When the aqueous cleavage of the Ti-O bond of Ti(OH)3-OTi(OH)3 (a cluster model of TiO2) by H3PO4 (3 further explicit waters, etchant at 1 mol/L, a path on which the metal first binds the new group) is calculated with LC-ωPBE-D3(BJ)/SMD//B3LYP-D4 (remark: this method missed its lab check; includes the metal's uptake of water; the metal may hold too few waters; forms with a further bridge, which can be much lower, were left out), the Gibbs energy of the reactant complex relative to the separated reactants (25 °C) is -3.1 kJ/mol, the Gibbs energy of the first transition state relative to the separated reactants (Ti-O forms, 25 °C) is 5.9 kJ/mol, the Gibbs energy of the first intermediate relative to the separated reactants (with the bond whole and a new group other than water on the metal, 25 °C) is -28.5 kJ/mol, the Gibbs energy of the second transition state relative to the separated reactants (Ti-O forms, 25 °C) is -10.2 kJ/mol, the Gibbs energy of the second intermediate relative to the separated reactants (with the bond whole and a new group other than water on the metal, 25 °C) is -32.5 kJ/mol and the Gibbs energy of the third transition state relative to the separated reactants (H transfer, 25 °C) is 2.2 kJ/mol.

We ran ωB97M-V/SMD//B3LYP-D4 on aqueous-phase Si–Cl bond cleavage by H2O in a SiH(SiH3)2–Cl cluster representing silicon after halogen etching (3 further explicit waters, in pure water, associative path) (remark: this method missed its lab check) and found that its Gibbs energy of the reactant complex relative to the separated reactants (25 °C) is 20.3 kJ/mol, its Gibbs energy of the intermediate relative to the separated reactants (adduct, 25 °C) is 17.5 kJ/mol, its Gibbs energy of the second transition state relative to the separated reactants (Si-Cl breaks and H transfer, 25 °C) is 22.4 kJ/mol and its Gibbs energy of the product complex relative to the separated reactants (25 °C) is 10.1 kJ/mol.

We ran ωB97M-V/SMD//B3LYP-D4 on the aqueous cleavage of the Si-O bond of Si(OH)2-O in the ring Si(OH)2O(SiH2O)2 (a cluster model of strained SiO2) by acid hydrolysis with H3O⁺ (3 further explicit waters, etchant at 1 mol/L, associative path) (remark: this method missed its lab check; probably too high, as the hydronium must stay beside the bond) and found that its Gibbs energy of the reactant complex relative to the separated reactants (25 °C) is 34.0 kJ/mol, its Gibbs energy of the first intermediate relative to the separated reactants (adduct, 25 °C) is 70.7 kJ/mol, its Gibbs energy of the second intermediate relative to the separated reactants (adduct, 25 °C) is 93.7 kJ/mol and its Gibbs energy of the product complex relative to the separated reactants (25 °C) is 37.3 kJ/mol.

We ran ωB97M-V/SMD//B3LYP-D4 on the reaction of Si(OH)3-SiH3 (a silicon cluster model) with H3O⁺ in water that hydrolyzes the Si–Si bond (3 further explicit waters, etchant at 1 mol/L, associative path) (remark: this method missed its lab check; probably too high, as the hydronium must stay beside the bond) and found that its Gibbs energy of the reactant complex relative to the separated reactants (25 °C) is 29.2 kJ/mol, its Gibbs energy of the first transition state relative to the separated reactants (Si-O forms and H transfer, 25 °C) is 82.4 kJ/mol, its Gibbs energy of the intermediate relative to the separated reactants (adduct, 25 °C) is 79.4 kJ/mol, its Gibbs energy of the second transition state relative to the separated reactants (Si-Si breaks and 3 H transfers, 25 °C) is 139.3 kJ/mol and its Gibbs energy of the product complex relative to the separated reactants (25 °C) is -72.1 kJ/mol.

We ran ωB97M-V/C-PCM//B3LYP-D4 on Si–O bond cleavage in Si(OH)F2-OSi(OH)3 (a cluster model of SiO2) by HF together with H3O⁺ in aqueous solution (3 further explicit waters, etchant at 1 mol/L, its parts already together, associative path) (remark: this method missed its lab check) and found that its Gibbs energy of the reactant complex relative to the separated reactants (25 °C) is 26.5 kJ/mol, its Gibbs energy of the first transition state relative to the separated reactants (Si-F forms, 25 °C) is 46.8 kJ/mol, its Gibbs energy of the first intermediate relative to the separated reactants (adduct, 25 °C) is 26.8 kJ/mol, its Gibbs energy of the second transition state relative to the separated reactants (H transfer, 25 °C) is 43.1 kJ/mol, its Gibbs energy of the second intermediate relative to the separated reactants (adduct, 25 °C) is 37.9 kJ/mol and its Gibbs energy of the third transition state relative to the separated reactants (Si-O breaks, 25 °C) is 40.4 kJ/mol.

We ran LC-ωPBE-D3(BJ)/SMD//B3LYP-D4 on the reaction of NH2OH, via its O atom, with the SiO2 cluster model Si(OSiH3)2(OH)-OSiH3 that breaks the Si–O bond in aqueous solution (3 further explicit waters, etchant at 1 mol/L, associative path) (remark: this method missed its lab check) and found that its Gibbs energy of the reactant complex relative to the separated reactants (25 °C) is 23.1 kJ/mol, its Gibbs energy of the first transition state relative to the separated reactants (Si-O forms, 25 °C) is 43.7 kJ/mol, its Gibbs energy of the first intermediate relative to the separated reactants (adduct, 25 °C) is 31.3 kJ/mol, its Gibbs energy of the second intermediate relative to the separated reactants (adduct, 25 °C) is 90.2 kJ/mol and its Gibbs energy of the product complex relative to the separated reactants (25 °C) is 48.3 kJ/mol.

We ran r²SCAN-D4/SMD//B3LYP-D4 on aqueous Si-O bond rupture in the Si(NHSiH3)2(OH)-OSiH3 cluster model of Si oxynitride with HF as the etching species (3 further explicit waters, etchant at 1 mol/L, associative path) (remark: this method missed its lab check) and found that its Gibbs energy of the reactant complex relative to the separated reactants (25 °C) is 29.2 kJ/mol, its Gibbs energy of the first transition state relative to the separated reactants (Si-F forms and 2 H transfers, 25 °C) is 46.2 kJ/mol, its Gibbs energy of the first intermediate relative to the separated reactants (adduct, 25 °C) is 34.5 kJ/mol, its Gibbs energy of the second intermediate relative to the separated reactants (adduct, 25 °C) is 38.0 kJ/mol, its Gibbs energy of the third transition state relative to the separated reactants (Si-O breaks, 25 °C) is 43.1 kJ/mol and its Gibbs energy of the product complex relative to the separated reactants (25 °C) is 12.7 kJ/mol.

When the aqueous cleavage of the Si-O bond of SiH3-OSiH3 (a cluster model of hydrogen silsesquioxane) by acid hydrolysis with H3O⁺ (3 further explicit waters, etchant at 1 mol/L, associative path) is calculated with DLPNO-CCSD(T)/CBS//B3LYP-D4 plus ωB97M-V/SMD solvation (remark: this method missed its lab check; probably too high, as the hydronium must stay beside the bond), the Gibbs energy of the reactant complex relative to the separated reactants (25 °C) is 39.0 kJ/mol, the Gibbs energy of the first intermediate relative to the separated reactants (adduct, 25 °C) is 74.7 kJ/mol, the Gibbs energy of the second transition state relative to the separated reactants (H transfer, 25 °C) is 77.5 kJ/mol, the Gibbs energy of the second intermediate relative to the separated reactants (adduct, 25 °C) is 73.2 kJ/mol, the Gibbs energy of the third transition state relative to the separated reactants (Si-O breaks and H transfer, 25 °C) is 78.3 kJ/mol and the Gibbs energy of the product complex relative to the separated reactants (25 °C) is 52.7 kJ/mol.

We ran ωB97M-V/C-PCM//B3LYP-D4 on the aqueous cleavage of the P-O bond of PO(OH)2-OSi(OH)3 (a cluster model of phosphosilicate glass) by HF with H3O⁺ (3 further explicit waters, etchant at 1 mol/L, its parts already together, associative path) (remark: this method missed its lab check) and found that its Gibbs energy of the reactant complex relative to the separated reactants (25 °C) is 7.4 kJ/mol, its Gibbs energy of the first transition state relative to the separated reactants (P-F forms and H transfer, 25 °C) is 73.8 kJ/mol, its Gibbs energy of the first intermediate relative to the separated reactants (adduct, 25 °C) is 47.0 kJ/mol, its Gibbs energy of the second transition state relative to the separated reactants (H transfer, 25 °C) is 89.0 kJ/mol, its Gibbs energy of the second intermediate relative to the separated reactants (adduct, 25 °C) is 92.6 kJ/mol and its Gibbs energy of the third transition state relative to the separated reactants (P-O breaks and H transfer, 25 °C) is 99.7 kJ/mol.

When Si-H scission by H2O (aq., SiH2(GeH3)-H cluster for SiGe) (3 further explicit waters, in pure water, direct path with no adduct) is calculated with ωB97M-V/C-PCM//B3LYP-D4 (remark: this method missed its lab check), the Gibbs energy of the reactant complex relative to the separated reactants (25 °C) is 32.6 kJ/mol, the Gibbs energy of the transition state relative to the separated reactants (Si-O forms, Si-H breaks and 4 H transfers, 25 °C) is 138.1 kJ/mol and the Gibbs energy of the product complex relative to the separated reactants (25 °C) is -32.5 kJ/mol.

When the aqueous cleavage of the Si-H bond of SiH3-H by HF2⁻ (3 further explicit waters, etchant at 1 mol/L, associative path) is calculated with ωB97M-V/SMD//B3LYP-D4 (remark: this method missed its lab check), the Gibbs energy of the reactant complex relative to the separated reactants (25 °C) is 24.8 kJ/mol, the Gibbs energy of the first transition state relative to the separated reactants (Si-F forms and 2 H transfers, 25 °C) is 69.5 kJ/mol, the Gibbs energy of the intermediate relative to the separated reactants (adduct, 25 °C) is 62.6 kJ/mol, the Gibbs energy of the second transition state relative to the separated reactants (Si-H breaks and H transfer, 25 °C) is 68.3 kJ/mol and the Gibbs energy of the product complex relative to the separated reactants (25 °C) is -66.6 kJ/mol.

We ran ωB97M-V/C-PCM//B3LYP-D4 on OH⁻ attack on a Sn(OH)3-OSn(OH)3 cluster representing SnO2 with Sn–O bond rupture in aqueous medium (3 further explicit waters, etchant at 1 mol/L, hydrolysis) (remark: this method missed its lab check; includes the metal's uptake of water; the metal may hold too few waters; forms with a further bridge, which can be much lower, were left out) and found that its Gibbs energy of the reactant complex relative to the separated reactants (25 °C) is -150.3 kJ/mol, its Gibbs energy of the transition state relative to the separated reactants (Sn-O breaks, 25 °C) is -105.9 kJ/mol and its Gibbs energy of the product complex relative to the separated reactants (25 °C) is -107.8 kJ/mol.